Calculated properties

ZrSnS2Se2 (Pm, monoclinic) was studied in rVV10 (remark: doubtful: it includes the strain energy of another functional's geometry), where its formation energy equals -0.87 eV atom⁻¹. Within DFT (LDA), antimony selenide iodide (SbSeI) (Pnma, orthorhombic) (remark: doubtful: it includes the strain energy of another functional's geometry) is found to have a formation energy of -0.48 eV atom⁻¹. Measurements on it find a formation enthalpy of -22.3 kcal/mol (vapour pressure measurement). Within DFT-r2SCAN, BaSrNb2O6 (Fm-3m, cubic) (remark: doubtful: it includes the strain energy of another functional's geometry) is found to have a formation energy of -3.01 eV atom⁻¹. Cu4SeSO10 (Cm, monoclinic) was studied in MACE-MPA-0 (machine-learned potential), where its formation energy equals -0.90 eV atom⁻¹.